Simulation summary

formula; symmetry; system; method; superconducting Tc from an anisotropic r2SCAN calculation with 0.05 extra electrons/atom [K]; EPC constant λ at an n-type doping level of 0.05 electrons/atom (r2SCAN); ω_log (r2SCAN, electron doping of 0.05 e/atom) [meV]
NaMg₅CdInO₈; No. 71; carriers: electrons, per-atom: 0.05; DFT-r2SCAN; 15.7; 0.97; 20.1